First-principles data

the gas-phase ligand exchange TaH(CH3)2Cl2 + BH3 → TaH2(CH3)Cl2 + BH2CH3 by ωB97X-D3(BJ) → Ta-C distance (reacting bond in the first reactant) 2.13 Å, Ta-C Mayer bond order (reacting bond in the first reactant) 1.10, Hirshfeld charge on the Ta in the first reactant 0.63 e, B-H distance (reacting bond in the second reactant) 1.20 Å, B-H Mayer bond order (reacting bond in the second reactant) 0.98, Hirshfeld charge on the B in the second reactant 0.18 e